When the gas-phase reaction ScHCl2 → ScCl2 + H is calculated with ωB97M-V//PBE0-D3(BJ) (remark: not checked against measurements), the bond-breaking enthalpy at 298 K is 287.1 kJ/mol, the Gibbs free energy change of the reaction at 298 K and 1 bar is 256 kJ/mol, the Gibbs free energy change of the reaction at 500 K and 1 bar is 234 kJ/mol and the Gibbs free energy change of the reaction at 700 K and 1 bar is 212 kJ/mol.
When the gas-phase reaction Zn(CH2SiMe3)Cl → ZnCl + CH2SiMe3 is calculated with ωB97M(2)//PBE0-D3(BJ) (remark: the same calculation in ωB97M-V missed its lab check), the bond-breaking enthalpy at 298 K is 323.6 kJ/mol.